Calculated properties

[r2SCAN+rVV10] Ga-doped tetragonal (P42/nmc) ZrO2 with Ga on 6.25% of cation sites and compensating vacancies on 1.56% of O sites, in-plane cell vectors of the polar phase's (001) plane scaled by -2% biaxial strain, own orientation of lowest energy, one special quasi-random Zr30Ga2O63 cell: Q_Bader(Ga), mean = 2.00 e, Q_Bader(Zr), mean = 2.69 e, Q_Bader(O), mean = -1.35 e
[optB88-vdW//rev-vdW-DF2] *CH3NH → *CH3N + *H on C54-TiSi2(111) (Si-terminated) (remark: not checked against measurements): reaction energy with each species adsorbed separately = -0.09 eV
[rev-vdW-DF2//r2SCAN+rVV10] clean (110) surface of tungsten, reaction Al(iBu)3 → C12H26Al* + H* (by C-H scission; Al(iBu)3 = triisobutylaluminium), lateral cell area: 1.48 nm² (remark: r2SCAN+rVV10 missed its lab check on barriers): E_TS − E_IS, with the adsorbed state as initial state (IS) = 0.39 eV, transition-state energy referenced to the reactants at infinite separation = -2.20 eV
[B2GP-PLYP-D3(BJ)//ωB97X-D3(BJ)] gas-phase dissociative electron attachment e⁻ + WCp(CO)2 → W(CO)2⁻ + Cp (remark: not checked against measurements; a ground state's spin is unsure): minimum energy thermochemically required for the reaction at 0 K = 3.32 eV
[r2SCAN+rVV10//rev-vdW-DF2] decomposition of adsorbed Ir(acac)2 to adsorbed Ir(CH3C(O)CC(CH3)O)(acac) and adsorbed atomic hydrogen on Ir(111), acac: acetylacetonate (remark: the same calculation in rev-vdW-DF2 missed its lab check): forward barrier E_a,fwd, referenced to the adsorbed reactant = 0.56 eV
[rev-vdW-DF2//r2SCAN+rVV10] Ru(EtCp)2 adsorbed on bare monoclinic WO3(001), coverage 0.92 × 10¹⁴ cm⁻², molecular state (remark: not checked against measurements; the gap nearly closes, so it's sensitive to the cell and method): energy of adsorption, negative when adsorption is favorable = -1.17 eV
[harmonic transition-state theory on r2SCAN+rVV10//rev-vdW-DF2] *Ti(NH2)Cl4 → *Ti(NH2)Cl3 + *Cl on the N/Ti-terminated TiN(100) facet (remark: the same calculation in rev-vdW-DF2 missed its lab check on barriers): log10 of the forward rate coefficient in s⁻¹ at 200 °C = 4.8, log10 of the forward rate coefficient in s⁻¹ at 300 °C = 6.2, log10 of the forward rate coefficient in s⁻¹ at 400 °C = 7.2, log10(k_rev/s⁻¹) at 300 °C, per site at unit coverages = -0.9
[PBE0-D4//rev-vdW-DF2] solid phase of BiI3, layered, space group R-3, Z = 2 per primitive cell (remark: the same calculation in rev-vdW-DF2 missed its lab check on differences between like compounds; melting and decomposition are ignored): common logarithm of the equilibrium vapor pressure in Pa at 25 °C = -13.4, common logarithm of the equilibrium vapor pressure in Pa at 300 °C = 0.0, common logarithm of the equilibrium vapor pressure in Pa at 350 °C = 1.2, common logarithm of the equilibrium vapor pressure in Pa at 400 °C = 2.1, sublimation temperature T_sub at a vapour pressure of 1 mmHg = 672 K